First-principles data

compound & space group & case & method & length of the most stretched Si–C bond at 0% tensile strain [Å] & length of the most stretched Si–C bond at 1% tensile strain [Å] & length of the most stretched Si–C bond at 2.5% tensile strain [Å] & length of the most stretched Si–C bond at 5% tensile strain [Å] & length of the most stretched Si–C bond at 7.5% tensile strain [Å] & length of the most stretched Si–C bond at 10% tensile strain [Å] \\
\hline
SiC & F-43m & under a constant hydrostatic pressure of 8 GPa, in tension along [100], other stresses relaxed, stress and strain counted from the hydrostatic state & r²SCAN & 1.865 & 1.868 & 1.873 & 1.882 & 1.893 & 1.905 \\